DFT results

Nb10ZnAl4 (P42/mnm)
functional: r²SCAN, with the LDA for the positron
positron lifetime in the defect-free lattice: 128 ps

cubic Cu₃Ru₄O₁₂ (#204), vacancy: Cu
functional: r²SCAN, with the LDA for the positron
positron lifetime in the defect-free lattice: 189 ps